Computed values

We ran r2SCAN+rVV10//rev-vdW-DF2 on W2C [Pbcn] (remark: not checked against measurements) and found that its Gibbs energy of formation, harmonic approximation, 200 °C is -0.044 eV atom⁻¹, its Gibbs energy of formation, harmonic approximation, 300 °C is -0.046 eV atom⁻¹ and its Gibbs energy of formation, harmonic approximation, 400 °C is -0.049 eV atom⁻¹.

When an In atom (neighbours O at 2.10, 2.14, 2.27 and 2.44 Å; H at 1.78 Å; nearest metal Ga at 3.27 Å; 1.78 Å from the defect) at an O vacancy holding one H (charge -1; as H on metal; the missing O was bonded to 3 In; nearest metals In at 2.0 Å, In at 2.6 Å, In at 2.9 Å, Zn at 3.1 Å and In at 3.6 Å) in underdense amorphous InGaZnO4 of density 4.75 g/cm³ is calculated with HSE06 on r2SCAN geometries (remark: such values missed their lab check, which had only other elements; a learned potential made the glass; metals trap two of the electrons, and in HSE06 such forms are almost never as stable as charge +1; the sign means little, as η is near 1), the ¹¹⁵In C_Q is -339 MHz and the asymmetry parameter of the nuclear quadrupole interaction is 0.99.

When the gas-phase oxidative addition Ir(MeCp) + SiH4 → IrH(MeCp)(SiH3) is calculated with ωB97X-D3(BJ), the Hirshfeld atomic charge q(Ir) in the product is 0.07 e.

When Ru on In's site in bixbyite In2O3 [Ia-3] (on the 8a site with 6 O neighbours at a mean 2.18 Å) is calculated with DFT-HSE06 (remark: a charge may not be stable; the carriers may be the host's own), the max. stable charge state q is 3 e.

When wurtzite GaN ((0001) film at +3% biaxial strain) is calculated with DFT-r2SCAN (remark: not checked against measurements), the c-axis longitudinal speed of sound under open-circuit conditions is 7.76 km s⁻¹.

We ran r2SCAN + spin-orbit coupling + Boltzmann transport with a constant relaxation time on tetragonal C2Y [I4/mmm] (cell and coordinates from the r²SCAN meta-GGA) (remark: the same calculation in r2SCAN missed its lab check on Hall coefficients for a constant mean free path) and found that its ordinary RH at 295 K (H ∥ a, low-field limit, negative if electron-like) is -2.47 ×10⁻¹⁰ m³/C, its RH (ordinary, B → 0, B ∥ c, T = 295 K, negative if electron-like) is -1.49 ×10⁻¹⁰ m³/C and its direction-averaged initial slope dρ_H/dB of the ordinary Hall resistivity at 295 K (negative if electron-like) is -2.14 ×10⁻¹⁰ m³/C.

We ran r2SCAN+rVV10 on an S vacancy with added 2 F near the interface of amorphous SiO2 on monolayer MoS2 (at a depth of 1.5 Å in single-layer MoS2 from interface 1) (remark: one site in one model; the defect moves or rebonds away from this site; includes a wider rearrangement of the stack; not checked against measurements) and found that its binding energy (positive if bound) relative to 2 separate atoms of interstitial F 0.3 Å into the amorphous SiO2 (Fermi level at mid-gap of monolayer MoS2) is 1.49 eV.

When the aqueous cleavage of the Si-N bond of Si(NH2)3-NHSiF3 (a cluster model of silicon nitride) by H3PO4 (3 further explicit waters, etchant at 1 mol/L, associative path) is calculated with PBE0-D3(BJ)/SMD//B3LYP-D4 (remark: this method missed its lab check), the free energy of adduct intermediate IM3 with respect to the isolated reactants at 25 °C is -13.5 kJ mol⁻¹, the G(TS4) − G(separated reactants) for Si-N cleavage at 25 °C is -10.3 kJ mol⁻¹ and the product-complex free energy at 25 °C, referenced to the free reactants is -56.5 kJ mol⁻¹.

When an isolated pair of neutral Cd and La atoms (lowest electronic state found, relative to the separate atoms) is calculated with scalar-relativistic MP2 (remark: not checked against measurements), the interaction energy at a separation of 1.6 Å is 26.93 eV, the interaction energy at a separation of 1.8 Å is 13.47 eV, the interaction energy at a separation of 2 Å is 6.863 eV, the interaction energy at a separation of 2.4 Å is 1.375 eV, the interaction energy at a separation of 2.6 Å is 0.463 eV and the interaction energy at a separation of 2.8 Å is 0.061 eV.

We ran r2SCAN+rVV10 on the etch step (*O)Si(OH)3 + H2O(g) → *OH + Si(OH)4(g) (H2O breaking the last Si-O back bond, with a neighbouring group of the surface as the proton's relay; once the site has reacted with 2 H2O) on amorphous SiO2 slab terminated with OH at an areal density of 4.1 nm⁻² (reaction site: Si, initial bonds to O: 1.62, 1.63, 1.63 and 1.63 Å, bond broken: 1.63 Å, cell area: 1.45 nm²) (remark: this method missed its lab check on barriers; one patch of a glass that a learned potential made; one site of one small amorphous model; the surface is metastable, as it has a lower form) and found that its energy barrier from the adsorbed reactants to the transition state is 1.69 eV, its ΔETS vs. isolated reactants is 0.93 eV and its reverse activation energy relative to the adsorbed products is 1.13 eV.

We ran ωB97X-D3(BJ) on H + MoO2Cl2 → HCl + MoO2Cl (abstraction, gas phase) and found that its Hirshfeld charge of Mo in the first product is 0.86 e, its distance between the newly bonded H and Cl atoms in the second product is 1.28 Å and its Mayer bond order between the newly bonded H and Cl atoms in the second product is 0.99.

We ran CCSD(T)//ωB97X-D3(BJ) on RuBr⁺ formation from gas-phase RuBr2 (e⁻ + RuBr2 → RuBr⁺ + Br + 2e⁻) (remark: not checked against measurements) and found that its 0 K thermochemical threshold energy is 11.45 eV.